DFT results

4H-SiC, N–As defect pair (N_i–As_Si), 4H polytype, charge +1, spin 1/2, on the quasi-cubic site of Si, about C1 symmetry, nucleus: C with 4 Si at 1.85 to 1.90 Å, 2.76 Å from the atom with the most spin by PBEsol on HSE06 geometries => isotropic HFCC for ¹³C 14.8 MHz, dipolar part of the ¹³C hyperfine interaction, (A∥ − A_iso)/2 2.78 MHz, atomic spin population (Voronoi partitioning) 0.027 electrons
cubic BAs (space group F-43m), interstitial H (H_i), most stable geometry for each charge state by HSE06 hybrid DFT (remark: not checked against measurements) => minimum principal component of the elastic dipole tensor for q = 0 (positive = expansive) 3.1 eV, middle principal value of the elastic dipole tensor P_ij at q = 0 (positive = expands the crystal) 3.1 eV, elastic dipole tensor, max. principal value (q = 0, > 0 for expansion) 17.5 eV
P substituting for Al at the Σ5 (310)[001] symmetric tilt grain boundary in L12 Al3Sc, 1.89 solute atoms per nm² by LAK + Landauer transport (remark: the same calculation in r2SCAN missed its lab check on pure metals' clean boundaries; may not be converged) => increase in resistance-area product over the clean boundary 0.31 fΩ m², RA 2.12 fΩ m², average reflection probability R 55.1 %, ballistic Landauer conductance per unit area 0.2592 ×10¹⁵ S/m²
α-Al2O3 (space group R-3c), Zr migration by the interstitial mechanism, path: the lowest for long-range travel along one line, charge +2 by DFT (PBEsol) (remark: not checked against measurements) => activation barrier for hopping 2.64 eV
gaseous AsO2F, name: fluorodioxoarsenic by ωB97X-D3(BJ) => distance from central As to ligand O 1.592 Å, As–F interatomic distance 1.699 Å, θ(F–As–O) 111 deg, θ(O–As–O) 138 deg
HfO2/SiO2 on Si(001) (model 2), mean line of the regular Si atoms inside the amorphous SiO2 on the channel's upper face in a stack by PBEsol ΔSCF on HSE06 geometries (remark: one small model of the interface; includes this model's interface dipole) => Si 2p binding energy relative to the Si valence band maximum, calibrated to one measured line 103.33 eV
silicon (100) surface, 2×1 dimer reconstruction, with one chlorine atom on each dimer atom, reaction PH3 → PH2* + H* (opening one of the surface's Si-Si bonds), supercell area of 1.18 nm² by rev-vdW-DF2//r2SCAN+rVV10 (remark: not checked against measurements) => energy change of reaction from isolated reactants to adsorbed products 0.43 eV
amorphous Si3N4 surface with 4.3 NH2 nm⁻² and 4.3 NH nm⁻², reaction N-H* + MoO2Cl2 → N-MoO2Cl* + HCl at a full inhibitor layer of phenol (bound by phenol → C6H5O* + H*; 1.7 per nm²), less one molecule per cell,, supercell area of 1.16 nm² by rev-vdW-DF2//r2SCAN+rVV10 (remark: not checked against measurements; its edge-sharing tetrahedra may be unusually reactive; one patch of a glass that a learned potential made; the slab has a lower form) => energy of the transition state with respect to the separated reactants -0.40 eV, reaction barrier from the adsorbed state 0.87 eV, ΔE_rxn (separated reactants → separated products) -0.21 eV
Al (space group Fm-3m), Ta solute–vacancy exchange jump into a neighboring Al site, jump distance 2.83 Å, fractional displacement (0, 0.5, 0.5) by r2SCAN meta-GGA (remark: not checked against measurements) => saddle-point energy relative to the initial state 1.85 eV
amorphous HfO2 sandwiched between TaN(001) electrodes, Ta atom (bonded to 4 N at 2.14 to 2.27 Å; 0.3 Å outside the electrode's outer plane) in a stack by LAK ΔSCF on r2SCAN geometries (remark: atoms' shifts narrowly missed their lab check; one small model of the interface) => ΔBE (Ta 4f, Fermi-referenced solid minus vacuum-referenced TaF5 gas) -12.15 eV, E_B(Ta 4f) − mean E_B(Ta 4f, electrode interior) -0.49 eV
dissociation of VO2Cl⁻ into VOCl⁻ and O in the gas phase by ωB97M-V//ωB97X-D3(BJ) (remark: not checked against measurements; unsure, as CCSD(T) disagrees) => ΔE_diss(0 K) 6.44 eV
gaseous TeS⁻, doublet, anion of: tellurium monosulfide by ωB97X-D3(BJ) => Te Hirshfeld charge -0.46 e, S Hirshfeld charge -0.54 e, Hirshfeld atomic spin population of tellurium 0.58, Hirshfeld atomic spin population of sulfur 0.42
Br2 precursor or gas species adsorbed on hydroxylated anatase TiO2(001), terminal OH site density 4.7/nm², not dissociated, surface concentration 0.78E14 cm-2 by r2SCAN+rVV10 (remark: not checked against measurements; the real surface's reconstruction is left out) => binding energy to the surface (negative if bound) -0.44 eV
clean NiAl(110) surface, surface Al atom (bonded to 6 Ni and 4 Al, and to O of the adsorbate; 0.1 Å above the adsorbate-free surface's top heavy atom; one of 2 alike) beside intact adsorbed CF3COOH, adsorption density 1.08 nm⁻² by r2SCAN ΔSCF on r2SCAN+rVV10 geometries (remark: its lab check passed, but had no case like this; its calibration, in a metal, may not carry over) => Al 2p3/2 core-level binding energy (CLBE, Fermi-level reference, aligned to one measured peak) 72.68 eV
gas-phase dissociative ionization e⁻ + GaMe2Br → GaMe2⁺ + Br + 2 e⁻ by B2GP-PLYP-D3(BJ)//ωB97X-D3(BJ) (remark: not checked against measurements) => thermochemical threshold at 0 K 10.01 eV
vacuum-separated HfO2 (100) slab containing 6 cation planes and constructed from the antipolar orthorhombic structure (space group Pbca), pristine surface, indexed using lattice parameters 10.0, 5.2 and 5.0 Å by r2SCAN on r2SCAN+rVV10 geometries (remark: not checked against measurements) => E_surf (mean of both faces) 2.11 J m⁻², energy measured from that of the bulk P21/c monoclinic structure 621.8 meV per cation, parent-crystal ΔE vs. bulk monoclinic (P21/c) 44.1 meV per cation, absolute value of the vacuum-level discontinuity across the film 0.00 eV